Within r2SCAN+U, the (0001) surface plane of MnLaSbO₆ (P312) (top layer a half-occupied layer of La, then 3 O) is found to have a sphere-integrated magnetisation of the outermost manganese atoms of 2.56 μB.
The (1 1 0) surface plane of CsNbN₂ (cesium niobium nitride) (Fd3̄m) (top layer a half-occupied layer of N, then CsNbN) was studied in r2SCAN meta-GGA, where its onset of empty surface states below the bulk CB edge equals 1.60 eV and its isotropic surface stress f (tensile positive) equals 0.5 N/m.